Computed values

Ti₂VSi₂Ge in Cmmm, neutral missing silicon atom (Va_Si), 36-atom cell, from the pure elements | LDA (remark: doubtful: it includes the strain energy of another functional's geometry) | ΔEf 2.34 eV